TiHfMoNbO8 (P2) | HSE06 | net moment 0.25 μB/atom
NdCoAsO (P4/nmm) | PBEsol+U | net moment 0.88 μB/atom
Rh-Co-Ni-Al compound RhCo2Ni2Al5 (P4/mmm), (110)-oriented surface, film thickness 8.1 Å | PBEsol | net moment 0.07 μB/atom
KCoCl3 (potassium cobalt chloride), slab model of the (10-10) surface, ~12 Å thick, indexed on the ordered crystal's axes | HISS | net moment 0.60 μB/atom
KV2Br3Cl3 (Cm) | PBEsol | net moment 0.56 μB/atom
Mn-Au-Ag compound MnAu4Ag (P4/mmm), (101)-oriented surface, film thickness 12.5 Å | vdW-DF-C09 (remark: not the ground state) | net moment 0.71 μB/atom
Mn-Ag-Au-Cu compound MnAg2Au6Cu2 (C2/m) | HSE06 | net moment 0.41 μB/atom
Mn-Ni compound MnNi3 (R-3m), (0001)-oriented surface, film thickness 10.1 Å | r2SCAN | net moment 1.48 μB/atom
Fe-Pt compound Fe3Pt (R-3m), (0001)-oriented surface, film thickness 4.3 Å | HSE06 | net moment 2.44 μB/atom
FeRh2Al8 (Immm) | HSE06 (remark: not the ground state) | net moment 0.13 μB/atom
HfTiV2O8 (hafnium titanium vanadium oxide), slab model of the (100) surface, ~10 Å thick, indexed on the ordered crystal's axes, outermost O replaced by Se | HISS | net moment 0.20 μB/atom
Ru-Fe-Ir compound Ru4FeIr4 (I4/mmm), (101)-oriented surface, film thickness 3.4 Å | PBEsol | net moment 0.45 μB/atom
Mn-Fe-Co compound MnFe2Co3 (P4/mmm), (110)-oriented surface, film thickness 8.0 Å | PBEsol | net moment 2.25 μB/atom
NaNiO2 (sodium nickel oxide) (Pmmn), (100)-oriented surface, film thickness 5.6 Å | r²SCAN+rVV10 | net moment 0.49 μB/atom
Mn2Pd3Ag5Au (Cm) | HSE06 | net moment 0.85 μB/atom
Mg2NiBr6 (magnesium nickel bromide) (C2/m), nanosheet, 2L | r²SCAN+D3(BJ) | net moment 0.22 μB/atom